First-principles data

Within transition-state theory on r2SCAN+rVV10, one N2 molecule in porous organosilicate glass (SiCOH) with two methyl groups to three Si (modelled as Si27C18O45H54) (at one cell's bottleneck, centred 2.98 Å from the nearest atom of the undisturbed glass, closest contact N to H 2.96 Å) (remark: not checked against measurements; the glass is a bond-switching model; may be far too high, as there is hardly a barrier; what the saddle joins is unconfirmed; a lower path may be missing; the top is approximate, as no saddle converged; uncertain by an order of magnitude or more; a real film may be far more permeable) is found to have a decimal logarithm of the permeability P (mol m⁻¹ s⁻¹ Pa⁻¹) of that simulation cell in the dilute-gas limit at 25 °C of -11.4, a decimal logarithm of the permeability P (mol m⁻¹ s⁻¹ Pa⁻¹) of that simulation cell in the dilute-gas limit at 200 °C of -11.7 and a decimal logarithm of the permeability P (mol m⁻¹ s⁻¹ Pa⁻¹) of that simulation cell in the dilute-gas limit at 400 °C of -11.9.
One HF molecule in OSG (SiCOH) with one methyl group per three Si atoms (modeled as Si30C10O55H30) (bottleneck geometry for a single cell: centre to nearest atom of the empty glass 2.5 Å, shortest guest–glass separation H···O 2.26 Å) was studied in transition-state theory on r2SCAN+rVV10 (remark: not checked against measurements; the glass is a bond-switching model; may hold only below about 10^3 Pa; a lower path may be missing; uncertain by an order of magnitude or more; a real film may be far more permeable), where its decimal logarithm of the permeability P (mol m⁻¹ s⁻¹ Pa⁻¹) of that simulation cell in the dilute-gas limit at 25 °C equals -9.4.
One He atom in low-density amorphous SiO2 was studied in transition-state theory on PBE0-D3(BJ) on r2SCAN+rVV10 geometries (remark: not checked against measurements; the glass is a bond-switching model; may be far too high, as there is hardly a barrier; uncertain by an order of magnitude or more; a real film may be far more permeable; in some cells what the saddle joins is unconfirmed, or the top is approximate, as no saddle converged), where its 5-cell median of log₁₀ permeability at 25 °C in the dilute limit, with permeability in mol·m/(m²·s·Pa) equals -12.2, its 5-cell median of log₁₀ permeability at 200 °C in the dilute limit, with permeability in mol·m/(m²·s·Pa) equals -12.3, its 5-cell median of log₁₀ permeability at 400 °C in the dilute limit, with permeability in mol·m/(m²·s·Pa) equals -12.3 and its 5-cell median of log₁₀ permeability at 900 °C in the dilute limit, with permeability in mol·m/(m²·s·Pa) equals -12.2.
Within transition-state theory on r2SCAN+rVV10, one H2O molecule in a-Si4O5N2 (at the diffusion bottleneck of one model cell, within a ring of 6 silicon, 3 nitrogen and 3 oxygen atoms, centred 1.77 Å from the nearest atom of the undistorted glass, with a closest contact of 1.87 Å between H and N) (remark: not checked against measurements; a learned potential made the glass; may hold only below about 10^2 Pa; for the intact gas, which may also react with the glass; uncertain by an order of magnitude or more; a real film may be far more permeable) is found to have a decimal logarithm of the permeability P (mol m⁻¹ s⁻¹ Pa⁻¹) of that simulation cell in the dilute-gas limit at 25 °C of -24.1.